Computed values

Calculations on an O atom (bonded to 2 In and 1 Zn; 3.45 Å from the defect) at an O vacancy with one H 3.2 Å away (charge -1; as H on metal; the missing O was bonded to 3 In and 1 Ga; the metals nearest to the vacant site are Zn at 1.4 Å, In at 1.8 Å, In at 2.3 Å, Ga at 3.0 Å and Ga at 3.5 Å) in amorphous InGaZnO4 of low density (5.53 g/cm³) with r²SCAN (remark: not checked against measurements; a learned potential made the glass; metals trap two of the electrons, and in HSE06 such forms are almost never as stable as charge +1; includes a lasting rearrangement of the glass; without the cell's charged background, about 0.2 eV higher per unit of positive charge; with the core hole its sign may differ) yield a ΔE_B(O 1s, initial state) with respect to the pristine-film O average of -0.48 eV and an O 1s binding energy shift without final-state effects, relative to the same atom in the absence of the defect of 0.02 eV.
With r²SCAN, we obtain for an O atom (bonded to 2 Ga and 1 Zn; to 2 Ga and 2 Zn without the defect; 3.46 Å from the defect) at interstitial H (charge +1; as a hydroxyl; nearest metals Ga at 2.4 Å, Zn at 2.4 Å, Ga at 2.7 Å, Ga at 2.7 Å and Zn at 2.9 Å) in amorphous GaZnO_x (Ga/Zn = 1/1) (remark: not checked against measurements; a learned potential made the glass; includes a lasting rearrangement of the glass; without the cell's charged background, about 0.2 eV higher per unit of positive charge; with the core hole its sign may differ) a ΔE_B(O 1s, initial state) with respect to the pristine-film O average of -0.01 eV and an O 1s binding energy shift without final-state effects, relative to the same atom in the absence of the defect of 0.37 eV.
Calculations on an O atom (bonded to 3 In; to 4 In without the defect; 3.65 Å from the defect) at an O vacancy (charge 0; the missing O was bonded to 4 In; nearest metals In at 2.0 Å, In at 2.1 Å, In at 2.3 Å, In at 2.8 Å and In at 3.4 Å) in amorphous In2O3 (a-In2O3) with r²SCAN (remark: not checked against measurements; a learned potential made the glass; the structure isn't a minimum in HSE06; it may ionize in a larger cell; with the core hole its sign may differ) yield a ΔE_B(O 1s, initial state) with respect to the pristine-film O average of -0.28 eV and an O 1s binding energy shift without final-state effects, relative to the same atom in the absence of the defect of 0.00 eV.
Calculations on an O atom (bonded to 3 Ga; 3.11 Å from the defect) at an O vacancy holding one H (charge +1; as H on metal; the missing O was bonded to 3 Ga; nearest metals Ga at 1.8 Å, Ga at 2.1 Å, Ga at 2.9 Å, Ga at 3.1 Å and Ga at 3.7 Å) in amorphous GaZnO_x (Ga/Zn = 5/1) with r²SCAN (remark: not checked against measurements; a learned potential made the glass; includes a lasting rearrangement of the glass; without the cell's charged background, about 0.2 eV higher per unit of positive charge; with the core hole its sign may differ) yield a ΔE_B(O 1s, initial state) with respect to the pristine-film O average of 0.50 eV and an O 1s binding energy shift without final-state effects, relative to the same atom in the absence of the defect of 0.53 eV.
Calculations on an O atom (neighbours Zn at 1.95 Å (which has 4 O), Zn at 2.03 Å (4 O), Zn at 2.06 Å (4 O), In at 2.18 Å (6 O)) in amorphous InZnO_x (In/Zn = 1/2) (defect-free, melt-quenched sample 6) with r²SCAN (remark: not checked against measurements; a learned potential made the glass) yield a ΔE_B(O 1s, initial state) with respect to the pristine-film O average of 0.32 eV.
Calculations on an O atom (bonded to 1 In, 1 Ga and 2 Zn; 2.80 Å from the defect) at interstitial H (charge +1; as a hydroxyl; nearest metals Ga at 2.4 Å, Zn at 2.4 Å, Zn at 2.6 Å, In at 2.6 Å and In at 2.7 Å) in amorphous oxide with a metal composition of In:Ga:Zn = 3:2:1 with r²SCAN (remark: not checked against measurements; a learned potential made the glass; without the cell's charged background, about 0.2 eV higher per unit of positive charge; with the core hole its sign may differ) yield a ΔE_B(O 1s, initial state) with respect to the pristine-film O average of 0.27 eV and an O 1s binding energy shift without final-state effects, relative to the same atom in the absence of the defect of 0.06 eV.
Calculations on an O atom (bonded to 3 In; 2.86 Å from the defect) at an O vacancy (charge 0; the missing O was bonded to 1 In and 2 Ga; nearest metals In at 1.6 Å, Ga at 1.8 Å, Ga at 2.1 Å, In at 2.9 Å and In at 3.6 Å) in amorphous oxide with a metal composition of In:Ga:Zn = 2:3:1 with r²SCAN (remark: not checked against measurements; a learned potential made the glass; with the core hole its sign may differ) yield a ΔE_B(O 1s, initial state) with respect to the pristine-film O average of -0.63 eV and an O 1s binding energy shift without final-state effects, relative to the same atom in the absence of the defect of -0.29 eV.
Calculations on an O atom (bonded to 4 In; 3.17 Å from the defect) at an O vacancy (charge +2; the missing O was bonded to 2 In and 1 Ga; nearest metals Ga at 2.1 Å, In at 2.2 Å, In at 2.3 Å, In at 3.2 Å and Zn at 3.3 Å) in amorphous oxide with a metal composition of In:Ga:Zn = 3:1:1 with r²SCAN (remark: not checked against measurements; a learned potential made the glass; includes a lasting rearrangement of the glass; without the cell's charged background, about 0.2 eV higher per unit of positive charge; with the core hole its sign may differ) yield a ΔE_B(O 1s, initial state) with respect to the pristine-film O average of 0.09 eV and an O 1s binding energy shift without final-state effects, relative to the same atom in the absence of the defect of -0.04 eV.
Calculations on an O atom (bonded to 2 Ga; to 3 Ga without the defect; 2.60 Å from the defect) at an O vacancy holding two H (charge 0; as two H on metals; the missing O was bonded to 2 Ga and 1 Zn; nearest metals Ga at 1.8 Å, Ga at 2.4 Å, Zn at 2.6 Å, Ga at 3.0 Å and Ga at 3.6 Å) in amorphous In-Ga-Zn oxide (In:Ga:Zn = 1:4:1) with r²SCAN (remark: not checked against measurements; a learned potential made the glass; includes a lasting rearrangement of the glass; with the core hole its sign may differ) yield a ΔE_B(O 1s, initial state) with respect to the pristine-film O average of -0.27 eV and an O 1s binding energy shift without final-state effects, relative to the same atom in the absence of the defect of -0.40 eV.
Calculations on an O atom (bonded to 3 Ga; 3.30 Å from the defect) at an O vacancy (charge 0; the missing O was bonded to 4 Ga; nearest metals Ga at 1.2 Å, Ga at 1.7 Å, Ga at 2.2 Å, Ga at 2.5 Å and Ga at 3.5 Å) in amorphous Ga2O3 (a-Ga2O3) with r²SCAN (remark: not checked against measurements; a learned potential made the glass; with the core hole its sign may differ) yield a ΔE_B(O 1s, initial state) with respect to the pristine-film O average of 0.43 eV and an O 1s binding energy shift without final-state effects, relative to the same atom in the absence of the defect of 0.05 eV.
Calculations on an O atom (bonded to 2 In and 1 Zn; to 3 In and 1 Zn without the defect; 3.63 Å from the defect) at an O vacancy with one H 2.2 Å away (charge -1; as H on metal; the missing O was bonded to 2 In and 1 Zn; the metals nearest to the vacant site are In at 1.6 Å, In at 1.8 Å, Zn at 2.3 Å, In at 3.2 Å and In at 3.3 Å) in amorphous InZnO_x (In/Zn = 1/1) with r²SCAN (remark: not checked against measurements; a learned potential made the glass; the structure isn't a minimum in HSE06; it may ionize in a larger cell; metals trap two of the electrons, and in HSE06 such forms are almost never as stable as charge +1; without the cell's charged background, about 0.2 eV higher per unit of positive charge; with the core hole its sign may differ) yield a ΔE_B(O 1s, initial state) with respect to the pristine-film O average of -0.27 eV and an O 1s binding energy shift without final-state effects, relative to the same atom in the absence of the defect of -0.13 eV.
Calculations on an O atom (bonded to 3 In and 1 Ga; 2.38 Å from the defect) at an O vacancy holding one H (charge +1; as H on metal; the missing O was bonded to 2 In and 1 Ga; nearest metals Ga at 2.0 Å, In at 2.1 Å, In at 2.2 Å, In at 3.4 Å and In at 3.6 Å) in amorphous InGaO_x (In/Ga = 2/1) with r²SCAN (remark: not checked against measurements; a learned potential made the glass; includes a lasting rearrangement of the glass; without the cell's charged background, about 0.2 eV higher per unit of positive charge; with the core hole its sign may differ) yield a ΔE_B(O 1s, initial state) with respect to the pristine-film O average of 0.48 eV and an O 1s binding energy shift without final-state effects, relative to the same atom in the absence of the defect of 0.48 eV.
With r²SCAN, we obtain for an O atom (bonded to 2 In and 1 Ga; 3.61 Å from the defect) at interstitial H (charge +1; as a hydroxyl; nearest metals Ga at 2.4 Å, Ga at 2.4 Å, In at 2.8 Å, In at 2.9 Å and Ga at 3.0 Å) in amorphous InGaO_x (In/Ga = 1/1) (remark: not checked against measurements; a learned potential made the glass; includes a lasting rearrangement of the glass; without the cell's charged background, about 0.2 eV higher per unit of positive charge; with the core hole its sign may differ) a ΔE_B(O 1s, initial state) with respect to the pristine-film O average of -0.11 eV and an O 1s binding energy shift without final-state effects, relative to the same atom in the absence of the defect of -0.04 eV.
With r²SCAN, we obtain for an O atom (bonded to 1 In, 1 Ga and 1 Zn; 2.69 Å from the defect) at an O vacancy (charge +2; the missing O was bonded to 3 In and 1 Zn; nearest metals In at 2.3 Å, In at 2.3 Å, In at 2.4 Å, Zn at 2.8 Å and Zn at 3.3 Å) in amorphous oxide with a metal composition of In:Ga:Zn = 2:1:3 (remark: not checked against measurements; a learned potential made the glass; without the cell's charged background, about 0.2 eV higher per unit of positive charge; with the core hole its sign may differ) a ΔE_B(O 1s, initial state) with respect to the pristine-film O average of 0.25 eV and an O 1s binding energy shift without final-state effects, relative to the same atom in the absence of the defect of 0.29 eV.
Calculations on an O atom (bonded to 2 In and 2 Zn; 3.35 Å from the defect) at an O vacancy (charge 0; the missing O was bonded to 4 In; nearest metals In at 2.0 Å, In at 2.0 Å, In at 2.5 Å, In at 2.6 Å and In at 3.3 Å) in amorphous InZnO_x (In/Zn = 2/1) with r²SCAN (remark: not checked against measurements; a learned potential made the glass; it may ionize in a larger cell; includes a lasting rearrangement of the glass; with the core hole its sign may differ) yield a ΔE_B(O 1s, initial state) with respect to the pristine-film O average of -0.06 eV and an O 1s binding energy shift without final-state effects, relative to the same atom in the absence of the defect of 0.30 eV.
Calculations on an O atom (neighbours Ga at 1.83 Å (which has 4 O), In at 2.05 Å (5 O), In at 2.14 Å (5 O); 2.46 Å from the defect) at an O vacancy holding one H (charge +1; as H on metal; the missing O was bonded to 2 In and 1 Ga; nearest metals Ga at 1.7 Å, In at 2.4 Å, In at 2.6 Å, In at 3.3 Å and In at 3.6 Å) in amorphous In-Ga-Zn oxide (In:Ga:Zn = 4:1:1) with r²SCAN (remark: not checked against measurements; a learned potential made the glass; without the cell's charged background, about 0.2 eV higher per unit of positive charge; with the core hole its sign may differ) yield a ΔE_B(O 1s, initial state) with respect to the pristine-film O average of 0.43 eV and an O 1s binding energy shift without final-state effects, relative to the same atom in the absence of the defect of 0.51 eV.
With r²SCAN, we obtain for an O atom (bonded to 3 Ga; 2.69 Å from the defect) at an O vacancy holding one H (charge +1; as H on metal; the missing O was bonded to 4 Ga; nearest metals Ga at 1.9 Å, Ga at 2.2 Å, Ga at 2.3 Å, Ga at 2.5 Å and Ga at 3.3 Å) in amorphous In-Ga oxide (In:Ga = 1:5) (remark: not checked against measurements; a learned potential made the glass; without the cell's charged background, about 0.2 eV higher per unit of positive charge; with the core hole its sign may differ) a ΔE_B(O 1s, initial state) with respect to the pristine-film O average of 0.70 eV and an O 1s binding energy shift without final-state effects, relative to the same atom in the absence of the defect of -0.09 eV.
With r²SCAN, we obtain for an O atom (bonded to 2 In and 2 Zn; 3.23 Å from the defect) at an O vacancy holding two H (charge +2; as one H on metal and a hydroxyl; the missing O was bonded to 3 In and 1 Zn; nearest metals In at 2.2 Å, In at 2.4 Å, Zn at 2.5 Å, In at 3.1 Å and In at 3.2 Å) in amorphous oxide with a metal composition of In:Ga:Zn = 1:3:6 (remark: not checked against measurements; a learned potential made the glass; without the cell's charged background, about 0.2 eV higher per unit of positive charge; with the core hole its sign may differ) a ΔE_B(O 1s, initial state) with respect to the pristine-film O average of 0.38 eV and an O 1s binding energy shift without final-state effects, relative to the same atom in the absence of the defect of 0.04 eV.
Calculations on an O atom (bonded to 1 In and 2 Ga; to 2 Ga and 1 Zn without the defect; 3.03 Å from the defect) at interstitial H (charge +1; as a hydroxyl; nearest metals Ga at 2.5 Å, Zn at 2.5 Å, Zn at 2.6 Å, In at 2.8 Å and Ga at 3.0 Å) in amorphous oxide with a metal composition of In:Ga:Zn = 1:2:1 with r²SCAN (remark: not checked against measurements; a learned potential made the glass; without the cell's charged background, about 0.2 eV higher per unit of positive charge; with the core hole its sign may differ) yield a ΔE_B(O 1s, initial state) with respect to the pristine-film O average of 0.17 eV and an O 1s binding energy shift without final-state effects, relative to the same atom in the absence of the defect of -0.31 eV.
Calculations on an O atom (bonded to 1 In and 3 Zn; 3.42 Å from the defect) at interstitial H (charge +1; as a hydroxyl; nearest metals Zn at 2.3 Å, Zn at 2.4 Å, Zn at 2.5 Å, Zn at 2.5 Å and Zn at 2.8 Å) in amorphous In-Zn oxide (In:Zn = 1:5) with r²SCAN (remark: not checked against measurements; a learned potential made the glass; without the cell's charged background, about 0.2 eV higher per unit of positive charge; with the core hole its sign may differ) yield a ΔE_B(O 1s, initial state) with respect to the pristine-film O average of 0.05 eV and an O 1s binding energy shift without final-state effects, relative to the same atom in the absence of the defect of 0.09 eV.
Calculations on an O atom (bonded to 1 Ga and 3 Zn; 2.44 Å from the defect) at an O vacancy holding one H (charge -1; as H on metal; the missing O was bonded to 5 Zn; nearest metals Zn at 2.0 Å, Zn at 2.0 Å, Zn at 2.2 Å, Zn at 2.4 Å and Zn at 2.5 Å) in amorphous GaZnO_x (Ga/Zn = 1/5) with r²SCAN (remark: not checked against measurements; a learned potential made the glass; it may ionize in a larger cell; metals trap two of the electrons, and in HSE06 such forms are almost never as stable as charge +1; without the cell's charged background, about 0.2 eV higher per unit of positive charge; with the core hole its sign may differ) yield a ΔE_B(O 1s, initial state) with respect to the pristine-film O average of 0.34 eV and an O 1s binding energy shift without final-state effects, relative to the same atom in the absence of the defect of -0.08 eV.
With r²SCAN, we obtain for an O atom (bonded to 1 In and 3 Zn; 2.94 Å from the defect) at an O vacancy holding two H (charge +2; as one H on metal and a hydroxyl; the missing O was bonded to 4 Zn; nearest metals Zn at 1.9 Å, Zn at 1.9 Å, Zn at 2.1 Å, Zn at 3.2 Å and Zn at 3.4 Å) in amorphous InZnO_x (In/Zn = 1/3) (remark: not checked against measurements; a learned potential made the glass; without the cell's charged background, about 0.2 eV higher per unit of positive charge; with the core hole its sign may differ) a ΔE_B(O 1s, initial state) with respect to the pristine-film O average of -0.04 eV and an O 1s binding energy shift without final-state effects, relative to the same atom in the absence of the defect of 0.24 eV.
Calculations on an O atom (bonded to 2 Ga and 1 Zn; 3.03 Å from the defect) at interstitial H (charge +1; as a hydroxyl; nearest metals Ga at 2.3 Å, Zn at 2.4 Å, Ga at 2.5 Å, Ga at 2.5 Å and Zn at 2.6 Å) in amorphous Ga-Zn oxide (Ga:Zn = 2:1) with r²SCAN (remark: not checked against measurements; a learned potential made the glass; without the cell's charged background, about 0.2 eV higher per unit of positive charge; with the core hole its sign may differ) yield a ΔE_B(O 1s, initial state) with respect to the pristine-film O average of -0.27 eV and an O 1s binding energy shift without final-state effects, relative to the same atom in the absence of the defect of 0.36 eV.
Calculations on an O atom (bonded to 2 In and 2 Ga; 3.18 Å from the defect) at an O vacancy holding one H (charge +1; as H on metal; the missing O was bonded to 2 Ga and 1 Zn; nearest metals Ga at 1.8 Å, Ga at 1.9 Å, Zn at 2.2 Å, Ga at 2.9 Å and Zn at 3.4 Å) in amorphous oxide with a metal composition of In:Ga:Zn = 1:3:2 with r²SCAN (remark: not checked against measurements; a learned potential made the glass; without the cell's charged background, about 0.2 eV higher per unit of positive charge; with the core hole its sign may differ) yield a ΔE_B(O 1s, initial state) with respect to the pristine-film O average of 0.50 eV and an O 1s binding energy shift without final-state effects, relative to the same atom in the absence of the defect of 0.11 eV.
Calculations on an O atom (neighbours Ga at 1.85 Å (which has 4 O), Zn at 1.91 Å (4 O), In at 2.11 Å (5 O)) in amorphous oxide with a metal composition of In:Ga:Zn = 1:1:4 (defect-free, melt-quenched sample 5) with r²SCAN (remark: not checked against measurements; a learned potential made the glass) yield a ΔE_B(O 1s, initial state) with respect to the pristine-film O average of -0.46 eV.
With r²SCAN, we obtain for an O atom (neighbours In at 2.07 Å (which has 5 O), In at 2.08 Å (5 O), In at 2.08 Å (6 O)) in amorphous In-Zn oxide (In:Zn = 5:1) (defect-free, quenched sample 6) (remark: not checked against measurements; a learned potential made the glass) a ΔE_B(O 1s, initial state) with respect to the pristine-film O average of -0.27 eV.
With r²SCAN, we obtain for an O atom (bonded to 1 In and 2 Ga; 3.11 Å from the defect) at an O vacancy (charge 0; the missing O was bonded to 1 In and 2 Ga; nearest metals Ga at 1.5 Å, In at 1.5 Å, Ga at 2.5 Å, Ga at 3.3 Å and In at 3.4 Å) in amorphous In-Ga oxide (In:Ga = 1:2) (remark: not checked against measurements; a learned potential made the glass; with the core hole its sign may differ) a ΔE_B(O 1s, initial state) with respect to the pristine-film O average of 0.25 eV and an O 1s binding energy shift without final-state effects, relative to the same atom in the absence of the defect of -0.27 eV.
Calculations on an O atom (bonded to 2 In and 2 Zn; 2.90 Å from the defect) at an O vacancy holding two H (charge 0; as two H on metals; the missing O was bonded to 1 In and 2 Zn; nearest metals Zn at 1.9 Å, In at 2.1 Å, Zn at 2.1 Å, Zn at 2.8 Å and Zn at 3.0 Å) in amorphous In-Ga-Zn oxide (In:Ga:Zn = 5:1:6) with r²SCAN (remark: not checked against measurements; a learned potential made the glass; includes a lasting rearrangement of the glass; with the core hole its sign may differ) yield a ΔE_B(O 1s, initial state) with respect to the pristine-film O average of 0.34 eV and an O 1s binding energy shift without final-state effects, relative to the same atom in the absence of the defect of 0.01 eV.
With r²SCAN, we obtain for an O atom (of a hydroxyl; neighbours Zn at 1.97 Å (which has 4 O), Zn at 2.07 Å (4 O), Zn at 2.08 Å (4 O); H at 0.973 Å; 0.97 Å from the defect) at interstitial H (charge +1; as a hydroxyl; nearest metals Zn at 2.5 Å, Zn at 2.5 Å, Zn at 2.5 Å, Zn at 2.8 Å and Zn at 2.8 Å) in amorphous GaZnO_x (Ga/Zn = 1/2) (remark: not checked against measurements; a learned potential made the glass; without the cell's charged background, about 0.2 eV higher per unit of positive charge; with the core hole its sign may differ) a ΔE_B(O 1s, initial state) with respect to the pristine-film O average of 1.67 eV and an O 1s binding energy shift without final-state effects, relative to the same atom in the absence of the defect of 1.92 eV.